First-principles data

PET-OMAD-S (machine-learned potential) run on monoclinic RhSi [P21/c], -0.5% equibiaxial strain in (100) finished: E_strain = 0.823 meV/atom, ⟨σ∥⟩ (tension positive) = -1.964 GPa
PET-MAD-S 1.6 (machine-learned potential) run on monoclinic InCu3O2 [P2], +1.2% uniaxial strain parallel to [100] finished: E_strain = 0.146 meV/atom, longitudinal stress in uniaxial tension (+) or compression (−) = 0.263 GPa
DFT-PBEsol run on tetragonal Ba2ZrSnO6 [P4/mmm], -1% uniaxial strain parallel to [110] finished: E_strain = 1.273 meV/atom, longitudinal stress in uniaxial tension (+) or compression (−) = -2.747 GPa
DFT-PBEsol run on PbSnCl4, sheet, +1% uniaxial strain along a shortest lattice vector finished: E_strain = 0.052 meV/atom, uniaxial stress (tension positive) = 0.159 N/m
CHGNet 0.3.0 (machine-learned potential) run on InSe, sheet, -0.5% biaxial strain in its plane finished: E_strain = 0.210 meV/atom, mean in-plane stress (σxx + σyy)/2 (negative in compression) = -0.190 N/m
PET-OMAD-S (machine-learned potential) run on monoclinic YGaAlN3 [P21], +0.8% uniaxial strain parallel to [010] finished: E_strain = 0.484 meV/atom, longitudinal stress in uniaxial tension (+) or compression (−) = 1.502 GPa
rigid-ion Morse (force field) run on ScAlO3 [R32], +2% uniaxial strain along [0001] finished: E_strain = 3.664 meV/atom, longitudinal stress in uniaxial tension (+) or compression (−) = 5.859 GPa
PET-OMat-S (machine-learned potential) run on orthorhombic ordered Ti0.5Hf0.5 [Pmm2], ε = +2% along [100], all other strain components zero finished: E_strain = 4.058 meV/atom, longitudinal stress in uniaxial tension (+) or compression (−) = 3.308 GPa
vdW-DF-cx run on α-quartz SiO2, biaxially strained by +2.4% in the (10-10) plane, cell otherwise fixed finished: E_strain = 5.349 meV/atom, ⟨σ∥⟩ (tension positive) = 2.811 GPa
GFN1-xTB (tight binding) run on SiGe [P-6m2], +1.6% biaxial strain in the (0001) plane, other dimensions held finished: E_strain = 6.465 meV/atom, ⟨σ∥⟩ (tension positive) = 2.671 GPa
DFT-PBEsol run on cubic Cs3AlF6, +0.5% uniaxial strain parallel to [110] finished: E_strain = 0.047 meV/atom, longitudinal stress in uniaxial tension (+) or compression (−) = 0.067 GPa
DFT-PBE run on tetragonal ordered Si0.5Ge0.25Sn0.25 [P-4m2], -2.4% equibiaxial strain in (001) finished: E_strain = 11.08 meV/atom, ⟨σ∥⟩ (tension positive) = -3.056 GPa
SevenNet-0 (machine-learned potential) run on monoclinic InP3O9 [Cc], biaxially strained by +1.6% in the (001) plane, cell otherwise fixed finished: E_strain = 2.779 meV/atom, ⟨σ∥⟩ (tension positive) = 1.958 GPa
PET-OMat-S (machine-learned potential) run on rhombohedral ZnRuP2 [R3m], +0.8% equibiaxial strain in (0001) finished: E_strain = 0.858 meV/atom, ⟨σ∥⟩ (tension positive) = 0.846 GPa
vdW-DF-cx run on orthorhombic Ga2AlSb3 [Imm2], +3% uniaxial strain parallel to [100] (remark: doubtful) finished: E_strain = 6.039 meV/atom
PET-OMat-S (machine-learned potential) run on cubic Sn7C [P-43m], -1.5% equibiaxial strain in (001) finished: E_strain = 2.204 meV/atom, ⟨σ∥⟩ (tension positive) = -0.716 GPa
rev-vdW-DF2 run on orthorhombic Ge2SnSe2Te [Imm2], +1.5% [001]/[100] shear strain finished: E_strain = 0.576 meV/atom, τ = 0.485 GPa
AM05 run on cubic Cu2O [Pn-3m], +1.2% equibiaxial strain in (001) finished: E_strain = 0.449 meV/atom, ⟨σ∥⟩ (tension positive) = 0.343 GPa
DFT (LDA) run on tetragonal Sr2TiSnO6 [I4/m], +0.75% uniaxial strain parallel to [001] finished: E_strain = 0.570 meV/atom, longitudinal stress in uniaxial tension (+) or compression (−) = 1.964 GPa
PET-OMAD-S (machine-learned potential) run on orthorhombic HgBe3S2Se2 [Pmm2], -2% equibiaxial strain in (010) finished: E_strain = 6.950 meV/atom, ⟨σ∥⟩ (tension positive) = -3.162 GPa
MACE-MPA-0+D3(BJ) (machine-learned potential) run on rhombohedral ordered MgSn0.5Si0.5O3 [R3], +1.2% uniaxial strain parallel to [0001] finished: E_strain = 1.155 meV/atom, longitudinal stress in uniaxial tension (+) or compression (−) = 2.982 GPa
PET-MAD-S 1.6 (machine-learned potential) run on HfZrTi2W8 [P3m1], -1.2% biaxial strain in the (0001) plane finished: E_strain = 5.617 meV/atom, ⟨σ∥⟩ (tension positive) = -4.287 GPa
DFT-r2SCAN run on monoclinic KAg3Se2 [C2/m], -1.5% equibiaxial strain in (010) finished: E_strain = 2.228 meV/atom, ⟨σ∥⟩ (tension positive) = -0.952 GPa
PET-OMat-S (machine-learned potential) run on ordered Hf0.5Ti0.5SSe, 2D slab, +0.8% in-plane biaxial strain finished: E_strain = 1.274 meV/atom, mean in-plane stress (σxx + σyy)/2 (negative in compression) = 0.661 N/m